PET-OMat-S (machine-learned potential) run on rhombohedral Ba2BiTaO6, +2% biaxial strain in the (10-10) plane, other dimensions held finished: elastic strain energy = 9.383 meV/atom, mean in-plane stress (negative in compression) = 4.777 GPa
HISS run on rock-salt ZrN in No. 225, +4.5% shear strain between [001] and [110] (remark: doubtful) finished: elastic strain energy = 9.295 meV/atom
r²SCAN run on NaScBi2O6 in R3, +1.5% biaxial strain in the (0001) plane finished: elastic strain energy = 4.349 meV/atom, mean in-plane stress (negative in compression) = 3.279 GPa
GGA-PBEsol run on ordered Mg0.4Cd0.6Se in No. 119, +1% biaxial strain in the (001) plane finished: elastic strain energy = 0.698 meV/atom, mean in-plane stress (negative in compression) = 0.406 GPa
PET-OMat-S+D3(BJ) (machine-learned potential) run on ordered Sn0.5Ge0.5O2 in No. 65, +1.5% biaxial strain in the (001) plane finished: elastic strain energy = 4.680 meV/atom, mean in-plane stress (negative in compression) = 4.402 GPa
CHGNet 0.3.0 (machine-learned potential) run on ordered FeAl1.5Ga0.5 in No. 5, +0.5% biaxial strain in the (001) plane finished: elastic strain energy = 0.415 meV/atom, mean in-plane stress (negative in compression) = 1.040 GPa
EAM (force field) run on Au3Cu in Pm-3m, +3.6% shear strain between [110] and [001] finished: elastic strain energy = 3.100 meV/atom, τ_shear = 1.800 GPa
AM05 run on β-NbNO, +1% biaxial strain in the (010) plane finished: elastic strain energy = 2.698 meV/atom, mean in-plane stress (negative in compression) = 4.478 GPa